Simulation summary

[r²SCAN] Y3NbN4 (Cmmm): Bader volume averaged over Y sites = 12.6 Å3, Bader volume averaged over Nb sites = 12.1 Å3, Bader volume averaged over N sites = 14.1 Å3
[r²SCAN] LaPt2Ga intermetallic (P63/mmc, hexagonal): Bader volume averaged over La sites = 21.2 Å3, Bader volume averaged over Pt sites = 23.5 Å3, Bader volume averaged over Ga sites = 14.8 Å3
[r²SCAN] Pd8Ge2Sb (C2/m, monoclinic): L* = 79, CIE 1976 a* coordinate = -1, b* (CIELAB color) = 6, CIELAB chroma = 6
[r²SCAN] La3Zn intermetallic (Immm, orthorhombic): ΔHf = -0.16 eV per atom